Calculated properties

Calculations on H2 adsorbed on amorphous WO3 with 4.1 OH per nm² (a model of tungsten's native oxide), carrying the product of MoF6 → MoF5* + F* (lateral cell area 1.46 nm², under 10 Pa of gas) with transition-state theory on r²SCAN+rVV10 (remark: not checked against measurements; one patch of a glass that a learned potential made; the precursor's own reaction is doubtful) yield a log10 of the equilibrium fractional coverage by the intact molecule at 250 °C, ignoring reactions of -7.9.

With transition-state theory on optB88-vdW//r²SCAN+rVV10, we obtain for the reaction CH3O3S* → CH3O2S* + O* at a full inhibitor layer of methanesulfonic acid (bound by MeSO3H → CH3SO3* + ½ H2; 5.9 per nm²) on clean Mo(110) (in-plane cell area 1.54 nm²) (remark: r2SCAN+rVV10 missed its lab check on layers' densities and losses; with estimated vibrations) an Arrhenius parameter E_a for the forward rate constant at 250 °C of 1.04 eV, a log10 of the forward rate constant in s⁻¹ at 250 °C of 3.5 and a log10 of the site-normalized forward reaction rate in s⁻¹ at 250 °C, treating the reaction as irreversible of 3.5.

Calculations on the reaction RuCpEt(CO)2 → Ru(C5H5)Et(CO)* + CO* (RuCpEt(CO)2 = dicarbonyl(cyclopentadienyl)(ethyl)ruthenium) at a full inhibitor layer of acetylacetone (enol) (bound by Hacac → C5H7O2* + ½ H2; 3.4 per nm²) on clean TiN (100) facet (in-plane cell area 1.78 nm²) with rev-vdW-DF2//r²SCAN+rVV10 (remark: not checked against measurements; from a constrained structure, not a true saddle) yield a TS energy relative to separated reactants of 3.89 eV and an increase in TS energy caused by the inhibitor, relative to the uninhibited surface, each at its best site of 4.08 eV.

Calculations on tetrakis(dimethylamido)hafnium adsorbed on a full inhibitor layer of butylsilane (bound by SiH3(nBu) → SiC4H10* + H2; 6.3 per nm²) on clean Ru(0001) (lateral cell area 1.57 nm², under 10 Pa of gas) with transition-state theory on optB88-vdW//r²SCAN+rVV10 (remark: not checked against measurements; the reference layer relaxed to a lower form; with estimated vibrations) yield a log10 of the equilibrium fractional coverage by the intact molecule at 250 °C, ignoring reactions of -7.7.